In-Ga-Zn oxide (amorphous, 10:1:1 metal atomic ratio), In atom (neighbours O at 2.10, 2.11, 2.12, 2.20, 2.30 and 2.39 Å; nearest metal In at 3.15 Å; 5.21 Å from the defect) at an O vacancy (charge +1; the missing O was bonded to 3 In; nearest metals In at 1.7 Å, In at 2.1 Å, In at 2.7 Å, In at 3.0 Å and In at 3.5 Å)
functional: HSE06 on r2SCAN geometries
remark: not checked against measurements; a learned potential made the glass; the structure isn't a minimum in HSE06; this method's Ga and In couplings were 30 to 70% too small in two measured radicals; the isotropic part lacks core polarization; this form is never the stable one in HSE06
isotropic ¹¹⁵In hyperfine coupling: 58.4 MHz
principal ¹¹⁵In hyperfine value (smallest in size): 55.9 MHz
principal ¹¹⁵In hyperfine value (middle in size): 56.3 MHz
principal ¹¹⁵In hyperfine value (largest in size): 62.9 MHz

ZrO2 (P42/nmc), S on O's site
functional: HSE06 hybrid DFT
remark: an unsure finite-size correction; the host's gap may be too narrow
transition level above valence band (+6/+2): 2.56 eV
transition level below conduction band (+6/+2): 3.18 eV

sapphire (aluminium oxide), chromium substituting for aluminum, in its lowest form at each charge
functional: HSE06 hybrid DFT
remark: not checked against measurements
relaxation volume (charge -1, Fermi level at the valence band top): 7.8 Å³
relaxation volume (charge -1, Fermi level at the conduction band bottom): -0.5 Å³

F substituting for one Ti atom at a depth of 3.1 Å in Si/Ti-terminated TiSi(210), axes b < c < a, F relaxes off the site
functional: rev-vdW-DF2
height of F above the clean surface's top atoms: -2.08 Å
displacement of F from the lattice site: 1.47 Å
distance from F to the nearest Ti: 2.04 Å
distance from F to the nearest Si: 2.39 Å
Bader charge of F: -0.81 e
largest displacement of a host atom: 0.37 Å

dissociation of SiH₃N(C(CH₃)(NCH(CH₃)₂))(CH(CH₃)₂)* into iPr-amd* and SiH₃* on Si-terminated CoSi₂(111), iPr-amd: N,N'-diisopropylacetamidinate
functional: rev-vdW-DF2
remark: this method missed its lab check
activation barrier from the adsorbed reactant: 0.79 eV
energy of the transition state relative to the gas-phase reactant: -0.19 eV

Zn-doped tetragonal (P42/nmc) ZrO₂ with Zn on 9.38% of cation sites and compensating vacancies on 4.69% of O sites, stress-free, one quasi-random Zr29Zn3O61 cell
functional: r2SCAN+rVV10
remark: the tetragonal cell is distorted, and is tetragonal only on average
effective coordination number of Zn: 4.3
mean bond length of Zn: 2.016 Å
effective coordination number of Zr: 6.6
mean bond length of Zr: 2.143 Å
effective coordination number of O: 3.4
mean bond length of O: 2.136 Å

HfZrO4 (Pc), Zn on Hf's site, an ordered alloy, in its lowest form at each charge
functional: r2SCAN meta-GGA
remark: not checked against measurements
relaxation volume (charge -2, Fermi level at the valence band top): 2.9 Å³
relaxation volume (charge -2, Fermi level at the conduction band bottom): -1.2 Å³
slope of the formation energy with tensile biaxial strain in the (001) plane (charge -2, Fermi level at the valence band top): -23 meV/%
slope of the formation energy with tensile strain under uniaxial stress along [100] (charge -2, Fermi level at the valence band top): 28 meV/%

HfO₂(-111) (monoclinic, initially bare) after O → S substitution at 3.1 nm⁻², reaction O(surface) + H2S(g) → S(surface) + H2O(g), 1.31 nm² cell
functional: rev-vdW-DF2//r2SCAN+rVV10
remark: not checked against measurements
mean reaction energy (from zero up to this coverage): -0.06 eV
mean reaction energy (from 1.5 per nm² up to this coverage): 0.16 eV

molybdenum (Mo) (Im-3m), freestanding [100]-oriented nanowire, 0.44 nm in diameter,, 3 atoms per repeat
functional: RPBE on rescaled r2SCAN geometries
remark: partly reconstructed from the ideal cut
largest atomic magnetic moment: 0.09 μB
lowest atomic magnetic moment (negative if opposed to the largest): -0.04 μB
net sum of the atomic magnetic moments (per 3-atom cell): 0.14 μB

Al(CH₃)F on Al/Ir-terminated IrAl(110)
functional: rev-vdW-DF2
shortest bond from adsorbate Al to surface Ir: 2.56 Å
shortest bond from adsorbate Al to surface Al: 2.73 Å
shortest bond from adsorbate F to surface Al: 1.90 Å
Al-C bond length within the adsorbate: 1.95 Å
C-H bond length within the adsorbate: 1.10 Å
Al-F bond length within the adsorbate: 1.83 Å

gas-phase EI fragmentation pathway (CF₃)₂CHOH + e⁻ → CF₃CH(CF₂)OH + F⁺ + 2e⁻, parent molecule: hexafluoroisopropanol
functional: CCSD(T)//ωB97X-D3(BJ)
thermochemical threshold energy at 0 K: 22.67 eV

solid Rh(C8H12)(C9H7) (C8H12 has SMILES CC1=C(C)C(C)=C1C, C9H7 has SMILES c1cc[c-]2cccc2c1), molecular crystal, space group P21, 2 formula units per primitive cell, hypothetical packing copied from the Co analogue
functional: r2SCAN+rVV10//rev-vdW-DF2
remark: the same calculation in rev-vdW-DF2 missed its lab check on differences between like compounds
static sublimation energy (no vibrations): 106.8 kJ/mol
sublimation enthalpy at 298 K: 101.4 kJ/mol

Pca2_1 ZrO₂:Si with 3.12% Si on the cation sublattice and 3.12% uncompensated O vacancies on the O sublattice, stress-free, one quasi-random Zr31SiO62 cell
functional: HSE06 hybrid DFT
remark: not checked against measurements
lattice constant a: 5.266 Å
lattice constant b: 5.040 Å
lattice constant c: 5.047 Å

clean TiN(100) surface, reaction [C2H3O2]* + Ru(EtCp)(dmpd) → dmpd* + [C2H3O2]Ru(EtCp)* (Ru(EtCp)(dmpd) = (2,4-dimethylpentadienyl)(ethylcyclopentadienyl)ruthenium) at a full inhibitor layer of acetic acid (bound by AcOH → C2H3O2* + ½ H2; 5.6 per nm²), 1.78 nm² cell, gas at 10 Pa
functional: transition-state theory on rev-vdW-DF2//r2SCAN+rVV10
remark: not checked against measurements; from a constrained structure, not a true saddle; its electronic state is in doubt; the final products' energy is unknown; with estimated vibrations
log10 of the net rate per site in s⁻¹, ignoring competing reactions (150 °C): -65.8
log10 of the net rate per site in s⁻¹, ignoring competing reactions (250 °C): -53.5
log10 of the net rate per site in s⁻¹, ignoring competing reactions (350 °C): -45.2

F on O's site in amorphous Ga2O3, mean over sites
functional: r2SCAN meta-GGA
remark: a learned potential made the glass; not checked against measurements
reaction energy of filling the O vacancy (negative if favourable) (from ½F2, charge 0 when empty and +1 when filled, Fermi level at the conduction band minimum): -4.09 eV
reaction energy of filling the O vacancy (negative if favourable) (from ½F2, charge +2 when empty and +1 when filled, Fermi level at the conduction band minimum): -5.22 eV

reaction Ir(MeCp)(chd)* → Ir(cyclo[C(CH2)CHCHCHCH])(chd)* + H* on Ir(211), chd: 1,3-cyclohexadiene
functional: harmonic transition-state theory on optB88-vdW//rev-vdW-DF2
remark: the same calculation in rev-vdW-DF2 missed its lab check on barriers
log10 of the forward rate constant in s⁻¹ (200 °C): -1.9
log10 of the forward rate constant in s⁻¹ (300 °C): 0.8
log10 of the forward rate constant in s⁻¹ (400 °C): 2.6
log10 of the reaction probability per collision from the gas (300 °C): 0.0